DD-PBE0 on HSE06 geometries gives the Sn$_{In}$-C$_{O}$ associate in bixbyite In$_2$O$_3$ (charge 0, spin 1/2, on the In site with 6 O at a mean 2.18 Å, about C1 symmetry, nucleus: In with 5 O at 2.12 to 2.29 Å and 1 C at 2.40 Å, 2.4 Å from the atom with the most spin) (remark: the isotropic part lacks core polarization) an isotropic hyperfine coupling constant a$_{iso}$ for ¹¹⁵In of 432 MHz and a ¹¹⁵In dipolar hyperfine coupling T (A∥ = A$_{iso}$ + 2T) of 44.1 MHz.